Simulation summary

With r²SCAN, we obtain for BiZn4CsAs2 [P4/mmm, tetragonal] (-2% uniaxial strain along [001]) a softest optical mode frequency at q = 0 (negative if unstable) of -43.91 cm-1. With rigid-ion Morse (force field), we obtain for scheelite-type zirconium silicate a softest optical mode frequency at q = 0 (negative if unstable) of 228.4 cm-1.